DFT results

Crystal  Symmetry  Case  Theory  Remark  Result
amorphous InGaZnO4 of low density (4.75 g/cm³)  -  O atom (neighbours Ga at 1.89 Å (which has 4 O), Zn at 2.00 Å (2 O), Zn at 2.13 Å (4 O), In at 2.21 Å (5 O); 2.5 Å from the defect) at an O vacancy (charge 0; the missing O was bonded to 2 In and 1 Zn; nearest metals Zn at 1.6 Å, In at 1.9 Å, In at 2.5 Å, Ga at 3.0 Å and Ga at 3.5 Å)  HSE06 on r²SCAN geometries  such values missed their lab check; a learned potential made the glass  quadrupole coupling C_Q of ¹⁷O -3.18 MHz; field-gradient asymmetry η 0.41
dissociation of adsorbed SiH2I into SiH2* and I* on Si-terminated t-MoSi2(112) (tetragonal)  -  -  rev-vdW-DF2  -  Si-I distance in the transition state (breaking bond) 2.84 Å; magnitude of the transition state's imaginary frequency (rigid slab) 26 cm-1; net Bader charge on the adsorbate in the transition state -0.21 e; zero-point correction to the forward barrier -0.02 eV
Br-covered Si(111)  -  reaction H(g) + Br* → HBr(g) (abstraction by a radical) at a surface Si atom, 1.15 nm² cell  r²SCAN+rVV10  a structure isn't fully relaxed; its electronic state is in doubt  H-Br distance at the transition state (a bond that the reaction forms) 1.49 Å; Si-Br distance at the transition state (a bond that the reaction breaks) 2.70 Å; lower bound on the transition state's imaginary frequency 193 cm-1
C2H4* → CH2CH* + H* on Mo(321)  -  -  rev-vdW-DF2  this method missed its lab check  activation barrier from the adsorbed reactant 0.57 eV; energy of the transition state relative to the gas-phase reactant -1.24 eV
methylated amorphous SiO2 (a model of SiOCH), with 2.8 Si-CH3 and 1.4 OH per nm²  -  isopropanol adsorbed, 1.45 nm² cell  ωB97M-V//r²SCAN+rVV10  not checked against measurements; one patch of a glass that a learned potential made; the slab may have a lower form  molecular adsorption energy (negative if bound) -0.85 eV
TiC  Fm-3m  vacancy-mediated migration of Ru, substituting for Ti, as a complex with a vacant Ti site  RPBE on r²SCAN geometries  the same calculation in r2SCAN missed its lab check; an upper bound; a lower path may be missing  activation energy of diffusion at a fixed vacancy concentration 4.39 eV
wurtzite BeO  -  Na at an interstitial site  r2SCAN meta-GGA  this charge state isn't settled  Bader charge of the Na atom (defect charge -1) 0.83 e
non-crystalline In-Ga oxide of metal composition In:Ga = 1:1  -  Ga atom (bonded to 4 O and 1 H; to 5 O without the defect; 1.89 Å from the defect) at an O vacancy holding one H (charge -1; as H on metal; the missing O was bonded to 1 In and 2 Ga; nearest metals Ga at 1.9 Å, Ga at 2.0 Å, In at 2.2 Å, In at 3.1 Å and Ga at 3.2 Å)  r2SCAN meta-GGA  such values missed their lab check; a learned potential made the glass; it may ionize in a larger cell; metals trap two of the electrons, and in HSE06 such forms are almost never as stable as charge +1  quadrupole coupling C_Q of ⁷¹Ga -19.1 MHz; field-gradient asymmetry η 0.82
non-crystalline In-Zn oxide of metal composition In:Zn = 5:1  -  O atom (bonded to 4 In; 3.90 Å from the defect) at an O vacancy (charge +2; the missing O was bonded to 4 In; nearest metals In at 2.1 Å, In at 2.2 Å, In at 2.3 Å, In at 2.3 Å and In at 3.4 Å)  r2SCAN meta-GGA  not checked against measurements; a learned potential made the glass; includes a lasting rearrangement of the glass; without the cell's charged background, about 0.2 eV higher per unit of positive charge; with the core hole its sign may differ  initial-state O 1s binding-energy shift (relative to its element's mean in the defect-free film) 0.58 eV; initial-state O 1s binding-energy shift (relative to the same atom without the defect) 0.12 eV
vapor-phase conversion of SiCl4 and BH3 into SiHCl3 and BH2Cl by exchange of ligands  -  -  r²SCAN-D4//ωB97X-D3(BJ)  not checked against measurements  reaction enthalpy at 298 K -14.1 kJ/mol
the gas-phase reaction Al(NH2)(NMe2)2 → Al(NMe2)2 + NH2  -  -  a collision-limit estimate on ωB97M-V//PBE0-D3(BJ)  not checked against measurements  log10 of an upper bound on the high-pressure rate constant in s⁻¹ (200 °C) -32.2; log10 of an upper bound on the high-pressure rate constant in s⁻¹ (300 °C) -23.4; log10 of an upper bound on the high-pressure rate constant in s⁻¹ (400 °C) -17.3
gaseous [GaI3]2  -  name: gallium triiodide dimer  ωB97X-D3(BJ)  -  zero-point energy 0.146 eV; lowest harmonic wavenumber 17 cm-1; highest harmonic wavenumber 313 cm-1